Simulation summary

tetragonal InPt2Ti2 in P42/mnm
functional: r²SCAN
Ti 3d projected DOS at the Fermi level (states/eV per Ti atom): 0.97
Pt 5d projected DOS at the Fermi level (states/eV per Pt atom): 0.17
In 5s projected DOS at the Fermi level (states/eV per In atom): 0.025
In 5p projected DOS at the Fermi level (states/eV per In atom): 0.32

ThNp2F11 in Ibam
functional: r2SCAN+U
plasma energy: 0.26 eV
RMS Fermi velocity: 0.42 ×10⁵ m/s
resistivity–mean free path product (ρλ): 325 ×10⁻¹⁶ Ω m²
min. plasma freq.: 0.03 eV
largest intraband plasma frequency: 0.38 eV
ρ0λ along the best axis: 168 ×10⁻¹⁶ Ω m²

rhombohedral Ba6Mg7 in R-3m
functional: r²SCAN
Mg–Mg nearest-neighbor distance: 3.22 Å
first-neighbor distance r(Ba–Mg): 3.74 Å
Ba–Ba nearest-neighbor distance: 3.87 Å

rhombohedral BiIn2O6Sc in R3
functional: r²SCAN
average Bader charge of Bi: 1.94 e
average Bader charge of Sc: 2.12 e
average Bader charge of In: 1.94 e
average Bader charge of O: -1.32 e

orthorhombic Ag2GaSr6 in Fmmm
functional: r²SCAN
ρλ along the worst axis: 47.4 ×10⁻¹⁶ Ω m²

orthorhombic AuCuPt in Cmcm
functional: r²SCAN
average QTAIM atomic volume of Pt: 16.6 Å³
average QTAIM atomic volume of Cu: 10.8 Å³
average QTAIM atomic volume of Au: 17.3 Å³

Na2Ni(SeO4)2 in P-1
functional: r2SCAN+U
θCW: -0.53 K

orthorhombic Au2EuIn4 in Pnma
functional: r²SCAN
In 5s PDOS per atom integrated over occupied states: 1.2
DOS-weighted average of E − EF over occupied In 5s states: -5.61 eV
In 5p PDOS per atom integrated over occupied states: 2.0
DOS-weighted average of E − EF over occupied In 5p states: -3.24 eV

tetragonal CaEuPb2 in P4/mmm
functional: r²SCAN
energy width ΔE of the hyperbolic window: 0.00 eV
average interband contribution to Im(ε) in the 800–2500 nm range: 35

tetragonal Ga4Rh5W in P4/mmm
functional: r²SCAN
W 5d projected DOS at the Fermi level (states/eV per W atom): 0.69
Rh 4d projected DOS at the Fermi level (states/eV per Rh atom): 0.44
Ga 4s projected DOS at the Fermi level (states/eV per Ga atom): 0.037
Ga 4p projected DOS at the Fermi level (states/eV per Ga atom): 0.13

tetragonal GeLa2Pd4Sn3 in P-4m2
functional: r²SCAN
computed VBM–CBM gap: 0.00 eV

tetragonal Ag3AlSn4Sr2 in P-4m2
functional: r²SCAN
calculated density: 6.58 g cm⁻³

tetragonal AuMnPtZn in I-4m2
functional: r²SCAN
average QTAIM atomic volume of Mn: 10.4 Å³
average QTAIM atomic volume of Pt: 20.2 Å³
average QTAIM atomic volume of Au: 19.4 Å³
average QTAIM atomic volume of Zn: 11.1 Å³

tetragonal MnNi14V in P4/mmm
functional: r²SCAN
net spin moment: 0.68 μB/atom

Ba3Pd2Ga9 in Immm
functional: r²SCAN
energy width ΔE of the hyperbolic window: 0.00 eV
average interband contribution to Im(ε) in the 800–2500 nm range: 33

rhombohedral PbTiO3 (lead titanate) in R-3
functional: r²SCAN
average QTAIM atomic volume of Pb: 29.3 Å³
average QTAIM atomic volume of Ti: 6.8 Å³
average QTAIM atomic volume of O: 14.6 Å³

tetragonal Au6MnSn in P4/mmm
functional: r²SCAN
Mn 3d PDOS per atom integrated over occupied states: 5.4
DOS-weighted average of E − EF over occupied Mn 3d states: -3.69 eV
Au 5d PDOS per atom integrated over occupied states: 9.7
DOS-weighted average of E − EF over occupied Au 5d states: -4.64 eV
Sn 5s PDOS per atom integrated over occupied states: 1.7
DOS-weighted average of E − EF over occupied Sn 5s states: -7.31 eV

C6H12N2S4 in C2/m
functional: r2SCAN+rVV10
average Bader charge of C: 0.03 e
average Bader charge of H: 0.07 e
average Bader charge of N: -0.84 e
average Bader charge of S: 0.16 e

monoclinic Ag2AuBr8Pb in P2/m
functional: r2SCAN+rVV10
volume: 30.4 Å³ per atom

tetragonal AgDySe2 in I41md
functional: r²SCAN
Ag-site Vzz: 3.82 ×10²¹ V/m²
asymmetry parameter η of the Ag EFG tensor: 0.36

tetragonal CaIn5Y4 in P4/mmm
functional: r²SCAN
Y 4d PDOS per atom integrated over occupied states: 2.1
DOS-weighted average of E − EF over occupied Y 4d states: -2.09 eV
In 5s PDOS per atom integrated over occupied states: 1.2
DOS-weighted average of E − EF over occupied In 5s states: -5.83 eV
In 5p PDOS per atom integrated over occupied states: 2.3
DOS-weighted average of E − EF over occupied In 5p states: -2.15 eV

hexagonal RuTi5 in P63/mmc
functional: r²SCAN
ε2 at 3 eV excluding the intraband (Drude) term: 19
ε2 at 5 eV excluding the intraband (Drude) term: 9.0

C9H10N3O9Sm in P-1
functional: r2SCAN+rVV10
stiffness coefficient c45: 3.9 GPa
stiffness coefficient c46: -0.2 GPa
stiffness coefficient c56: 0.6 GPa

orthorhombic C2H2ClN3 in Pca21
functional: r2SCAN+rVV10
density-of-states mass of conduction electrons: 1.8 m₀
CB effective density of states at room temperature: 5.8e+19 cm^-3
CB1–CB2 separation: 0.14 eV
effective mass of holes: 14 m₀
valence-band density-of-states effective mass: 11 m₀
hole effective density of states (Nv) at room temperature: 8.8e+20 cm^-3